Calculated properties

Calculations on tantalum incorporated on the zirconium sublattice in baddeleyite (zirconium oxide) (charge +1, atom: Zr with 7 O at 2.05 to 2.25 Å, 3.9 Å from the defect) with r²SCAN ΔSCF (remark: such values missed their lab check, which had only other elements) yield a Zr 3d core-level shift relative to the perfect crystal of 0.24 eV, an initial-state component of the zirconium 3d XPS chemical shift, referenced to the defect-free host of 0.25 eV and a screening contribution to the Zr 3d binding-energy shift with respect to the pristine crystal of -0.01 eV.